With r²SCAN+rVV10, we obtain for C20H17N3O3 [P1] a formation energy of -0.07 eV per atom.

With r²SCAN+U, we obtain for lithium neptunium fluoride (Li2NpF8) [I4/mmm] a formation energy of -3.04 eV per atom.